{"compound": "AgAuCa", "space_group": "Imm2, no. 44", "method": "HSE06", "calculated VBM–CBM gap [eV]": 0.00}
{"compound": "Nb2O5", "space_group": "C2/m, no. 12", "experiment": "Nb2O5 (phase not stated): formation enthalpy -1940 kJ/mol (298 K)", "method": "r2SCAN", "formation enthalpy [eV per atom]": -2.77}
{"compound": "Cd2O4Rb2Sr", "space_group": "C2/m, no. 12", "method": "HSE06", "me* [m_0]": 0.43}
{"compound": "Al6HfTi", "space_group": "P4/mmm, no. 123", "method": "SCAN", "calculated VBM–CBM gap [eV]": 0.00}
{"compound": "GePt2SiTi2", "space_group": "R3m, no. 160", "method": "MGGAC", "me* [m_0]": 0.58}
{"compound": "AgAlHg2Se4", "space_group": "I-42m, no. 121", "method": "LDA", "formation enthalpy [eV per atom]": -0.39}
{"compound": "AgTbTe2", "space_group": "P-421m, no. 113", "system": "1 GPa", "method": "HSE06", "maximum spin magnetic moment on a single atom [μ_B]": 5.917}
{"compound": "Pt3Si2", "space_group": "P-3m1, no. 164", "method": "HSE06", "calculated VBM–CBM gap [eV]": 0.00}
{"compound": "AgBiSr", "space_group": "I41md, no. 109", "system": "4 GPa", "method": "SCAN+rVV10", "density of states within about 0.2 eV of the Fermi energy [states/eV per atom]": 0.307}
{"compound": "TiTaNbAl", "space_group": "F-43m", "method": "PBEsol", "density of states within about 0.2 eV of the Fermi energy [states/eV per atom]": 0.873, "mean Fermi speed [10⁵ m/s]": 3.007, "Hill shear modulus [GPa]": 48.70, "aggregate Young's modulus Y (VRH) [GPa]": 132.8, "elastic stiffness c11 [GPa]": 202.0, "elastic stiffness c12 [GPa]": 142.3}
{"compound": "InSSc2", "space_group": "R-3m, no. 166", "method": "PBEsol", "mean atomic volume [Å3/atom]": 20.2}
{"compound": "Ba2AuIn3", "space_group": "Cm", "system": "-3% biaxial strain in the (001) plane", "method": "CHGNet 0.3.0 (machine-learned potential)", "remark": "without LO-TO splitting", "highest Γ-point phonon frequency [cm^-1]": 78}